- α-cristobalite SiO2(101) slab with 4.9 single Si–OH groups per square nanometer of surface, reaction O-AlMeCl* + H → O-AlMe* + HCl (ligand's removal by a hydrogen atom; following O-H* + AlMe2Cl → O-AlMeCl* + CH4; the grafted Al is bonded to one O and one OH of the surface), simulation cell of area 1.63 nm²: r2SCAN+rVV10 (remark: not checked against measurements) intrinsic activation energy (adsorbed state to transition state) 1.07 eV, transition-state energy relative to the separated reactants 0.98 eV, reverse activation barrier Ea,r with respect to the adsorbed products 0.26 eV, maximum rise in energy from any state to a later one on the full reaction and desorption profile 1.12 eV